With optB88-vdW//rev-vdW-DF2, we obtain for the reaction Zn(C2H5)* + MoO2Br2* → Zn(C2H5)Br* + MoO2Br* on Mo(110) (remark: the same calculation in rev-vdW-DF2 missed its lab check; only an estimate, as no saddle converged; a reactant or product has no intact minimum) an energy barrier measured from the isolated adsorbed reactants of 1.16 eV. Calculations on the formation of CH4* and Al* from Al(CH3)* and H* on Rh(211) with RPBE//rev-vdW-DF2 yield an energy barrier measured from the isolated adsorbed reactants of 1.22 eV.